DFT results

formula & case & theory & remark & Si 2p3/2 BE (vs. E$_{vac}$ of the adsorbate-free surface, one-point calibration to experiment) [eV] & Si 2p3/2 CLS relative to the substrate component [eV] & Si 2p3/2 XPS shift due to initial-state effects, measured from the substrate's own peak [eV] & final-state relaxation term in BE(Si 2p3/2) − BE(substrate Si 2p3/2) [eV] \\
\hline
Cl/Si(100)-(2×1) (1 ML, one Cl per dimer atom) & surface Si atom (bonded to Cl and 2 Si, and to C of the adsorbate; 1.8 Å below the adsorbate-free surface's top heavy atom) beside reacted MeCHO (inserted into a surface Si-Si bond), at a coverage of 0.85/nm² & r2SCAN ΔSCF on r2SCAN+rVV10 geometries & other products may be lower & 105.78 & 0.85 & 0.41 & 0.44 \\